Computed values

We ran scalar-relativistic Hartree-Fock on an isolated He⁰–Se⁰ atom pair (most stable electronic state found, E = 0 for the dissociated atoms) (remark: not checked against measurements) and found that its interaction energy at a separation of 0.3 Å is 569.6 eV, its interaction energy at a separation of 0.35 Å is 398.7 eV, its interaction energy at a separation of 0.4 Å is 291.6 eV, its interaction energy at a separation of 0.45 Å is 219.4 eV, its interaction energy at a separation of 0.5 Å is 167.2 eV and its interaction energy at a separation of 0.6 Å is 98.04 eV.
We ran DD-PBE0 on HSE06 geometries on B on Si's site next to interstitial Mn in diamond cubic Si (Fd-3m) (charge 0, spin 2, about Cs symmetry, nucleus: Si with 1 B at 2.08 Å and 3 Si at 2.39 Å, 4.32 Å from the atom with the most spin) and found that its ∫(ρ↑ − ρ↓) dV over the atom's Voronoi cell is 0.013 electrons.
When gas-phase RuH⁺ production via e⁻ + RuH(CO) → RuH⁺ + CO + 2e⁻ is calculated with PBE0-D3(BJ)//ωB97X-D3(BJ) (remark: not checked against measurements; a ground state's spin is unsure), the thermochemical threshold at 0 K is 10.53 eV.
We ran DFT-r2SCAN on an O atom (bonded to 2 In and 1 Zn; 3.57 Å from the defect) at an O vacancy holding one H (charge +1; as H on metal; the missing O was bonded to 3 In and 1 Zn; nearest metals Zn at 1.8 Å, In at 2.2 Å, In at 2.4 Å, In at 2.6 Å and In at 3.2 Å) in amorphous In-Ga-Zn oxide (In:Ga:Zn = 2:1:2) (remark: not checked against measurements; a learned potential made the glass; without the cell's charged background, about 0.2 eV higher per unit of positive charge; with the core hole its sign may differ) and found that its O 1s binding energy shift in the initial-state approximation, relative to the O mean in the pristine film is -0.13 eV and its initial-state chemical shift of the O 1s XPS binding energy from the same atom's defect-free value is 0.08 eV.
When the reaction P-O + HF → P-F + H-O of one molecule with one P-O bond in BPSG dielectric containing three boron and two phosphorus atoms per 14 silicon atoms (represented by Si28B6P4O75) (one typical site, d(P–O) = 1.57 Å, ∠P–O–Si = 134°, attacked P coordination 4 O, leaving O coordination 1 P + 1 Si) is calculated with PBE0-D3(BJ) on r2SCAN+rVV10 geometries (remark: the glass is a bond-switching model; the highest of 2 saddles; the H passes by way of another atom; a higher saddle may lie on the way), the calculated supercell bandgap at the Γ point in the transition state is 7.47 eV.
When a freestanding 2.28 nm (001) film of tantalum monophosphide (I41md) (at 300 K, transport along the less conducting in-plane <100> axis, 16 atomic planes, top and bottom surfaces differ, upper one terminated by Ta) is calculated with PBEsol on rescaled r2SCAN geometries (remark: not checked against measurements; functionals differ widely on its moments), the ballistic conductance per unit width G/W is 8.82 G₀/nm, the ballistic conductance normalised to cross-sectional area is 0.302 ×10¹⁵ S/m², the area-normalized ballistic conductance relative to bulk is 5.92 and the (σ/τ)/(σ/τ)_bulk at equal constant τ is 3.94.
When gaseous W(OMe)2 (name: dimethoxotungsten) is calculated with ωB97X-D3(BJ) (remark: a ground state's spin is unsure), the ZPE correction is 2.297 eV.
We ran DFT-r2SCAN on thallium-doped SiGe (F-43m) with a dopant concentration of 7.3×10²⁰ atoms/cm³ (3.12% of the germanium replaced) (ordered alloy supercell, periodic charge-neutral doping, pristine r2SCAN lattice constants, SOC not included) (remark: the same calculation in HSE06 missed its lab check) and found that its Drude effective mass for an equal density of holes in the rigid bands of the undoped host is 0.317 mₑ and its unscreened Drude plasma frequency of the pure host with equivalent rigid-band hole doping is 1.78 eV.
When O atom transfer from adsorbed CO2 to the Al-terminated RuAl(100) surface, leaving CO* is calculated with rev-vdW-DF2, the breaking O-C bond distance at the TS is 1.54 Å, the magnitude of the TS imaginary frequency with the slab atoms held fixed is 49 cm⁻¹, the net atomic Bader charges summed over the adsorbate in the transition state is -1.76 e and the zero-point energy contribution to the forward activation barrier is -0.06 eV.
We ran r2SCAN + SOC + Boltzmann transport with a constant relaxation time on Li2AuBi (F-43m) (r2SCAN-relaxed structure) (remark: the same calculation in r2SCAN missed its lab check on Hall coefficients for a constant mean free path; the lattice has imaginary phonons at 295 K in one or more functionals) and found that its ordinary Hall effect (OHE) coefficient at 295 K (weak field, negative for electrons) is -42.8 ×10⁻¹⁰ m³/C.
We ran LAK on A15 Nb3Ga (Pm-3n) (r2SCAN structure) (remark: the lattice has imaginary phonons at 295 K in one or more functionals) and found that its average carrier speed at the Fermi level is 3.35 ×10⁵ m/s.
When gaseous Ge(OH)2 is calculated with PBE0-D3(BJ), the closest Ge-O separation between the central atom and its ligands is 1.772 Å, the longest center-to-ligand Ge-O distance is 1.797 Å, the q_IAO of the central Ge is 0.86 e and the atoms-in-molecules (AIM) charge of the central Ge atom is 1.28 e.
When O diffusion toward the bulk at the Al-terminated Al3Ti(110) surface (initial state: most stable subsurface site down to 2.15 Å, final state: most stable site 2.15–5 Å deep, moving atom: the most weakly adsorbed of 7 O per cell (10.0 nm⁻²), others remain adsorbed) is calculated with BEEF-vdW + harmonic transition-state theory on rescaled rev-vdW-DF2 geometries and vibrations (remark: not checked against measurements; the layer reconstructs the surface, and other reconstructions may be lower; metastable, as a structure with another adatom moved lies lower; rough, as the saddle is mainly a motion of other atoms), the log₁₀(k/s⁻¹) at 200 °C is -3.3, the log₁₀(k/s⁻¹) at 300 °C is -0.4 and the log₁₀(k/s⁻¹) at 400 °C is 1.6.
When the gas-phase reaction AlHBr2 → AlHBr + Br is calculated with optB88-vdW//PBE0-D3(BJ) (remark: not checked against measurements), the molar enthalpy of reaction at 298 K is 400.0 kJ mol⁻¹.
When an O atom (bonded to 2 Hf at 1.90 to 2.02 Å with an angle of 120°; 4.6 Å into the amorphous HfO2 from the interface) in a stack of HfO2 on the In-terminated (001) face of InP is calculated with PBEsol ΔSCF on HSE06 geometries (remark: atoms' shifts narrowly missed their lab check; one small model of the interface), the O 1s BE shift (reference: mean peak position inside the amorphous HfO2 film) is -0.86 eV, the initial-state component of the oxygen 1s chemical shift from the mean peak position inside the amorphous HfO2 is -0.76 eV and the final-state contribution to the O 1s core-level shift relative to the mean line inside the amorphous HfO2 is -0.10 eV.
We ran transition-state theory on r2SCAN+rVV10 on the reaction Hf(NEtMe)4 → C12H31HfN4* + H* (by C-H scission; Hf(NEtMe)4 = tetrakis(ethylmethylamido)hafnium) at a full inhibitor layer of butanal (bound by butanal → C4H7O* + ½ H2; 4.0 per nm²) on bare W(110) (1.48 nm² cell, gas at 10 Pa) (remark: not checked against measurements; an unconfirmed saddle; with estimated vibrations) and found that its Arrhenius activation energy of the reaction from the adsorbed state at 250 °C is 1.82 eV, its log10 of the prefactor of the reaction from the adsorbed state in s⁻¹ at 250 °C is 9.4, its base-10 logarithm of the unimolecular rate constant from the adsorbed state in s⁻¹ at 250 °C is -8.1, its decadic logarithm of the reverse reaction rate constant, k in s⁻¹, at 250 °C is 7.7 and its decadic logarithm of the reaction probability per incident molecule at 250 °C is -22.4.
When layered hexagonal (held flat) AlN with B on 8.33% of the cation sites (stress-free, one quasi-random Al44B4N48 cell) is calculated with r2SCAN+rVV10, the average Bader charge of Al is 2.52 e, the average Bader charge of B is 2.26 e and the average Bader charge of N is -2.50 e.
When the reaction O-MoCl4* + H2O + H2O → O-MoCl3(OH)* + HCl + H2O (co-reactant's ligand exchange; following O-H* + MoCl5 → O-MoCl4* + HCl; the grafted Mo is bonded to one O of the surface) on hydroxylated α-cristobalite SiO2(101) with 4.9 single silanols per nm² (in-plane supercell area 1.63 nm²) is calculated with r2SCAN+rVV10, the Mo-O bond length of the newly formed bond in the product is 1.87 Å.
We ran DFT-r2SCAN on interstitial oxygen in amorphous indium gallium zinc oxide (In:Ga:Zn = 1:1:2) (charge -1, with O bonded to Ga at 2.00 Å, Zn at 2.05 Å, In at 2.26 Å) (remark: a learned potential made the glass) and found that its AIM charge q(O) of that atom is -1.08 e.
When an In atom (bonded to 6 O; 3.34 Å from the defect) at interstitial H (charge -1; as H on metal; nearest metals Zn at 1.6 Å, Zn at 1.8 Å, In at 2.9 Å, Zn at 3.0 Å and In at 3.3 Å) in amorphous multicomponent oxide with In, Ga and Zn cations in a mole ratio of 1:1:4 is calculated with DFT-r2SCAN (remark: such values missed their lab check, which had only other elements; a learned potential made the glass; usually not the lowest form at this charge; the sign means little, as η is near 1), the ¹¹⁵In nuclear quadrupole coupling constant (C_Q) is 272 MHz and the electric-field-gradient (EFG) asymmetry η is 0.93.
When conversion of the ring species cyclo[CH2CH2CH2CH2CH]* to cyclo[CH2CH2CH2CHCH]* with release of H* onto Ru(10-15) is calculated with RPBE//rev-vdW-DF2 (remark: not checked against measurements), the energy of reaction with all species adsorbed separately is -0.47 eV.
When the post-reaction complex of the ligand exchange TiF4 + Al(CH3)3 → Ti(CH3)F3 + Al(CH3)2F in the gas phase (multiplicity: singlet) is calculated with ωB97X-D3(BJ), the entropy relative to the separated reactants at 298 K and 1 bar is -153.1 J/(mol K), the fluorine–aluminum interatomic distance for the additional bond joining the reactants is 1.84 Å, the F–Al Mayer BO (additional inter-reactant bond) is 0.54 and the total Hirshfeld charge of the reactant 1 fragment is -0.14 e.
When the reaction (Cp)* → CHCHCHCHCH* on Si-terminated NiSi2(111) is calculated with rev-vdW-DF2 (remark: not checked against measurements), the energy of reaction with all species adsorbed separately is 0.44 eV.
We ran r2SCAN+rVV10//rev-vdW-DF2 on AlHI2/CoAl(110) with mixed Al/Co termination (remark: the same calculation in rev-vdW-DF2 missed its lab check; an adsorbate has partly split; some starts fell apart, so it may be short-lived; the slab's lower magnetic state isn't used) and found that its ΔE_ads (negative for stable adsorption) is -3.85 eV and its energy of formation from Al(s), HI(g) and H2(g) is -5.30 eV.
We ran DFT-HSE06 on an O vacancy near the interface of amorphous Al2O3 on amorphous InGa3Zn2O8 (5.0 Å into the amorphous InGa3Zn2O8 from interface 2, at a site bonded to 2 Ga + 2 Zn) (remark: one site in one model) and found that its total spin magnetization in charge state 0 is 0.00 μB and its shortest Ga-Zn distance across the vacancy in charge state 0 is 2.56 Å.
When trichloro(cyclopentadienyl)hafnium adsorbed on bare TiN(100) slab (in-plane cell area 1.16 nm²) is calculated with transition-state theory on r2SCAN+rVV10 (remark: not checked against measurements), the activation energy of non-dissociative desorption at 250 °C (Arrhenius) is 2.53 eV, the log10 of the prefactor of molecular desorption in s⁻¹ at 250 °C is 19.5, the log10(k_des/s⁻¹) for molecular desorption at 150 °C is -10.7, the log10(k_des/s⁻¹) for molecular desorption at 250 °C is -4.9, the log10(k_des/s⁻¹) for molecular desorption at 350 °C is -1.0 and the log10(k_des/s⁻¹) for molecular desorption at 450 °C is 1.8.
We ran r2SCAN+rVV10//rev-vdW-DF2 on the elementary step COOH* → CO* + OH* on Si-terminated IrSi(011) (b < a < c setting) (remark: the same calculation in rev-vdW-DF2 missed its lab check; the saddle is mainly another motion than the bond's breaking) and found that its E_a from the adsorbed reactant is 1.14 eV.
When the reaction I* + H* → HI(g) (recombinative desorption) at two bonded surface atoms (Ge-I and Ge-H) on Si(110) surface with its remaining dangling bonds terminated by H (in-plane supercell area 1.25 nm²) is calculated with rev-vdW-DF2//r2SCAN+rVV10 (remark: r2SCAN+rVV10 missed its lab check on barriers), the E_a is 1.75 eV, the backward barrier from the adsorbed products is 0.04 eV and the ΔE‡_overall, largest rise from any state to a subsequent one, desorption step included is 2.10 eV.
When Mn adatom on free-standing O-doped 1H-WSe2 monolayer (one upper-face Se replaced by O) (adatom site after deposition from below) is calculated with r2SCAN+rVV10, the Bader charge of Mn is 0.62 e, the Hirshfeld spin moment of Mn is 5.25 μB, the total spin magnetic moment is 5 μB and the nearest-neighbour Mn–Se distance is 2.63 Å.
When H transfer from CH3CH2OH* to Me-amd* to form HMe-amd* and CH3CH2O* on Ir(111) (HMe-amd: N,N'-dimethylacetamidine, Me-amd: N,N'-dimethylacetamidinate) is calculated with harmonic transition-state theory on rev-vdW-DF2 (remark: this method missed its lab check on barriers), the lg(k_f/s⁻¹) at 200 °C, site-normalised, unit coverages is 8.5, the lg(k_f/s⁻¹) at 300 °C, site-normalised, unit coverages is 9.0, the lg(k_f/s⁻¹) at 400 °C, site-normalised, unit coverages is 9.3 and the log10 of the reverse reaction rate per site in s⁻¹ at unit coverages and 300 °C is 13.1.
We ran r2SCAN ΔSCF on r2SCAN+rVV10 geometries on an F atom (bonded to Hf of the surface; accepting an H bond from O) of reacted HF (split into F (on Hf) and H (on O)) on bare, unpassivated (001) surface of the monoclinic polymorph of HfO2 (coverage = 0.95/nm2) (remark: its lab check passed, but had no case like this; the surface is metastable, as it has a lower form; other products may be lower) and found that its F 1s binding energy (referenced to the vacuum level of the adsorbate-free surface, calibrated to one measured line) is 690.49 eV.
We ran harmonic transition-state theory on optB88-vdW//rev-vdW-DF2 on the reaction TiCl* + H* → Ti* + HCl* on Si-terminated TiSi(210) (axes b < c < a) (remark: the same calculation in rev-vdW-DF2 missed its lab check on barriers; no saddle was found on the path) and found that its lg(k_f/s⁻¹) at 200 °C, site-normalised, unit coverages is -11.8, its lg(k_f/s⁻¹) at 300 °C, site-normalised, unit coverages is -7.0, its lg(k_f/s⁻¹) at 400 °C, site-normalised, unit coverages is -3.7 and its log10 of the reverse reaction rate per site in s⁻¹ at unit coverages and 300 °C is 12.3.